Computed values

crystal	space group	case	functional	result
Al12Mg16Sr	I-43m	(310)-oriented surface	r²SCAN	specific surface energy 0.80 J m-2
CaZn3	Cmcm	-	r²SCAN	net spin moment 0.00 μ_B/atom
Ca2PN3	Cmce	-	r²SCAN	mass per unit volume 3.39 g/cm3; signed distance to the hull of all other phases (positive above) -227 meV atom⁻¹; cohesive energy 4.98 eV/atom
Ni2CaGe2	I4/mmm	-	r²SCAN	V/N 16.4 A^3/atom
CaV3O8	P21/m	-	r²SCAN	V/N 12.5 A^3/atom
beta-antimony(III) bromide	-	gap: HSE06	the Bethe-Salpeter equation (on r2SCAN's bands, from HSE06's gap)	first optically allowed excitonic transition energy (using the HSE06 bandgap) 3.20 eV
ScSbS3	P2_1/m	-	r²SCAN	electronic contribution to the dielectric constant from r2SCAN 8.15
Ga5Cu12Dy2	R-3m	(02-21)-oriented surface	r²SCAN	specific surface energy 1.41 J m-2